Calculated properties

In experiments on bulk PbI2 (P-3m1), the band gap is 2.32 eV (298 K, direct). PBE0@PBE predicts that a two-dimensional structure of 2H-lead diiodide (3-layer slab) has a calculated smallest direct gap of 3.748 eV.
PBE predicts that the (100) surface of YSc4N5 (C2/m) (18.8 Å film) has a calculated smallest direct gap of 0.328 eV.